an O vacancy with added 2 H near the interface of amorphous Al2O3 on amorphous InGaZn4O7 (0.1 Å into the amorphous Al2O3 from interface 1) was studied in HISS (remark: one site in one model; a nearby site is lower; a lower state of another sort isn't counted; a lower structure may be missing; the passivant doesn't stay bonded at the defect; not checked against measurements), where its binding energy (positive if bound) relative to 2 free H atoms (Fermi level at the VBM of amorphous InGaZn4O7) equals 10.07 eV and its binding energy (positive if bound) relative to 2 free H atoms (Fermi level at mid-gap of amorphous InGaZn4O7) equals 6.68 eV.
O vacancy decorated with 2 H atoms near the amorphous Al2O3/amorphous InGaZnO4 interface (distance from interface 1 into the amorphous InGaZnO4: 6.4 Å) was studied in HISS (remark: one site in one model; includes a wider rearrangement of the stack; not checked against measurements), where its binding energy (positive if bound) relative to 2 free H atoms (Fermi level at the CBM of amorphous InGaZnO4) equals 5.50 eV.
Within HSE06 hybrid DFT, O vacancy decorated with 2 H atoms near the amorphous HfO2/amorphous In2O3 interface (distance from interface 1 into the amorphous HfO2: 0.0 Å) (remark: one site in one model; a lower structure may be missing; the passivant doesn't stay bonded at the defect; a nearby site is lower; a lower state of another sort isn't counted; its depth differs with its charge; not checked against measurements) is found to have a binding energy (positive if bound) relative to 2 free H atoms (Fermi level at the VBM of amorphous In2O3) of 10.30 eV, a binding energy (positive if bound) relative to 2 free H atoms (Fermi level at mid-gap of amorphous In2O3) of 8.26 eV and a binding energy (positive if bound) relative to 2 free H atoms (Fermi level at the CBM of amorphous In2O3) of 6.22 eV.
a vacant Zn site holding 2 added H near the interface between amorphous HfO2 and the amorphous InGaZn4O7 beneath it (distance from interface 1 into the amorphous InGaZn4O7: 2.2 Å) was studied in HISS (remark: one site in one model; includes a wider rearrangement of the stack; not checked against measurements), where its binding energy (positive if bound) relative to 2 free H atoms (Fermi level at the CBM of amorphous InGaZn4O7) equals 5.74 eV.